| Compound | System | Method | Maximum Hirshfeld atomic spin population for Cl | Hirshfeld spin population on the trimethylsiloxy ligand |
|---|---|---|---|---|
| gaseous NbCl4(OSiMe3)⁻ | doublet, anion of: tetrachloro(trimethylsiloxo)niobium | ωB97X-D3(BJ) | 0.06 | 0.00 |